compound & space group & functional & remark & K/μ & speed of sound (longitudinal) [km/s] & v$_t$ [km/s] & mean sound velocity v$_m$ [km/s] & θ$_D$ [K] & glass limit of κ$_{lat}$ [W/m-K] \\
\hline
LaPd4Pt & Cmmm & DFT-r2SCAN & metallic, and in good metals electrons carry most of the heat & 2.81 & 4.41 & 2.17 & 2.43 & 274 & 0.70 \\
CeAuZn & Pnma & DFT-r2SCAN & metallic, and in good metals electrons carry most of the heat & 3.05 & 3.22 & 1.54 & 1.73 & 184 & 0.45 \\
Ba$_2$ScCl$_7$ & P2$_1$ & r2SCAN+rVV10 & - & 2.73 & 3.51 & 1.74 & 1.95 & 193 & 0.43 \\
Sr$_5$Ge$_2$ & C2/c & DFT-r2SCAN & metallic, and in good metals electrons carry most of the heat & 1.65 & 3.40 & 1.97 & 2.18 & 193 & 0.36 \\
spinel Co$_3$Se$_4$ & Fd-3m & DFT-r2SCAN & - & 1.81 & 4.86 & 2.74 & 3.05 & 348 & 0.85 \\
Mn$_2$IBrCl$_2$ & R3m & r2SCAN+U+rVV10 & - & 1.87 & 3.10 & 1.73 & 1.93 & 192 & 0.41 \\
Zr$_2$O(AsO$_4$)$_2$ & Cmce & DFT-r2SCAN & - & 2.53 & 7.09 & 3.61 & 4.04 & 495 & 1.3 \\
BaPdCuIn & R3m & DFT-r2SCAN & metallic, and in good metals electrons carry most of the heat & 2.63 & 3.36 & 1.69 & 1.89 & 191 & 0.43 \\
VCo$_2$Pt & P4/mmm & DFT-r2SCAN & metallic, and in good metals electrons carry most of the heat & 1.47 & 5.53 & 3.30 & 3.66 & 470 & 1.3 \\
La3In5S12 & Ia-3d & r2SCAN+rVV10 & - & 2.81 & 4.77 & 2.34 & 2.63 & 268 & 0.62 \\
HfMnIn5 & P4/mmm & DFT-r2SCAN & metallic, and in good metals electrons carry most of the heat & 2.91 & 3.34 & 1.62 & 1.82 & 193 & 0.46 \\
MgAg$_3$Au$_2$ & Cmmm & DFT-r2SCAN & metallic, and in good metals electrons carry most of the heat & 3.48 & 3.56 & 1.62 & 1.83 & 210 & 0.56 \\
Sc3PN & Cmcm & DFT-r2SCAN & metallic, and in good metals electrons carry most of the heat & 1.36 & 8.02 & 4.88 & 5.40 & 641 & 1.6 \\
LaMg$_5$Ir$_2$ & Immm & DFT-r2SCAN & metallic, and in good metals electrons carry most of the heat & 2.08 & 4.21 & 2.28 & 2.55 & 274 & 0.64 \\
C$_{22}$H$_{26}$Br$_2$N$_2$O$_2$ & P-1 & r2SCAN+rVV10 & - & 2.02 & 3.60 & 1.96 & 2.19 & 310 & 0.95 \\
NaErS$_2$ & R-3m & DFT-r2SCAN & - & 1.46 & 4.54 & 2.72 & 3.01 & 319 & 0.70 \\